Within r2SCAN, DyAl$_3$ (R$\bar{3}$m) is found to have a stiffness coefficient c$_{11}$ of 131 GPa, a stiffness coefficient c$_{12}$ of 34.8 GPa, a stiffness coefficient c$_{13}$ of 55.5 GPa, a stiffness coefficient c$_{33}$ of 168 GPa, a stiffness coefficient c$_{44}$ of 76.7 GPa and a stiffness coefficient c$_{14}$ of -3.3 GPa.

Within r2SCAN, Ta$_6$Mo$_5$Pt (Immm) is found to have a calculated energy gap including spin-orbit interaction of 0.00 eV.

Y$_4$BiPSe$_2$ (P2/m) was studied in r2SCAN+rVV10, where its E$_F$-referenced center of mass of the occupied P 3p partial DOS equals -3.39 eV, its n(Se 4p) per atom summed over filled states equals 4.7 and its E$_F$-referenced center of mass of the occupied Se 4p partial DOS equals -4.82 eV.

ordered SnTe$_{0.75}$Se$_{0.25}$ (Cmmm) was studied in r2SCAN+rVV10, where its DOS at the Fermi level equals 0.011 per eV per atom.

Within r2SCAN, La$_2$AgSi (P2$_1$/m) is found to have a stiffness coefficient c$_{11}$ of 84.4 GPa, a stiffness coefficient c$_{12}$ of 37.8 GPa, a stiffness coefficient c$_{13}$ of 43.8 GPa, a stiffness coefficient c$_{22}$ of 92.1 GPa, a stiffness coefficient c$_{23}$ of 43.7 GPa and a stiffness coefficient c$_{33}$ of 79.4 GPa.

Within r2SCAN, ZnGe(PO$_4$)$_2$ (C2/m) is found to have an avg. Bader vol. (Zn) of 9.7 Å³, an avg. Bader vol. (Ge) of 5.8 Å³, an avg. Bader vol. (P) of 2.8 Å³ and an avg. Bader vol. (O) of 13.4 Å³.

Ti2Co3In (P4/mmm) was studied in r2SCAN, where its ⟨ε$_2$^inter⟩ (800–2500 nm) equals 18.

Within HSE06, ordered Cs$_{0.25}$K$_{0.75}$Au (R$\bar{3}$m) (remark: HSE06's gap comes out well under the semilocal one, so its electrons may have settled in another state) is found to have a calculated energy gap including spin-orbit interaction of 0.00 eV.

Y$_4$Rh$_7$Sb$_6$ (Im$\bar{3}$m) was studied in r2SCAN, where its bulk modulus equals 131 GPa.

BaMn2(P2O7)2 (P-1) was studied in r2SCAN+U, where its stiffness coefficient c$_{44}$ equals 34.4 GPa, its stiffness coefficient c$_{55}$ equals 29.9 GPa, its stiffness coefficient c$_{66}$ equals 56.4 GPa, its stiffness coefficient c$_{14}$ equals -2.1 GPa, its stiffness coefficient c$_{15}$ equals 5.1 GPa and its stiffness coefficient c$_{16}$ equals -9.0 GPa.

Tl$_2$HfCl$_4$F$_2$ (C2/m) was studied in r2SCAN+rVV10, where its cell volume per atom equals 23.6 A^3/atom.

Within r2SCAN, LiInCr$_4$S$_8$ (F$\bar{4}$3m) is found to have a cell volume per atom of 18.9 A^3/atom.

Within r2SCAN, Zr$_4$Ru$_7$As$_6$ (Im$\bar{3}$m) is found to have a d$_{NN}$(Ru–As) of 2.53 Å and a d$_{NN}$(Zr–Ru) of 2.88 Å.

Within r2SCAN, SrLaC$_4$ (C2/m) is found to have an imaginary dielectric function ε$_2$ (interband only) at 3 eV of 1.2 and an imaginary dielectric function ε$_2$ (interband only) at 5 eV of 2.5.

Within r2SCAN, Ba$_3$BN$_3$ (P4/mmm) is found to have an avg. Bader vol. (Ba) of 26.6 Å³, an avg. Bader vol. (B) of 4.1 Å³ and an avg. Bader vol. (N) of 21.3 Å³.

Within r2SCAN+rVV10, C$_6$H$_6$N$_4$O (P2$_1$/c) is found to have a n(C 2p) per atom summed over filled states of 2.4, a barycentre of the filled part of the C 2p band referenced to the valence band edge E$_v$ of -5.90 eV, a n(H 1s) per atom summed over filled states of 0.5, a barycentre of the filled part of the H 1s band referenced to the valence band edge E$_v$ of -6.79 eV, a n(O 2p) per atom summed over filled states of 4.7 and a barycentre of the filled part of the O 2p band referenced to the valence band edge E$_v$ of -3.92 eV.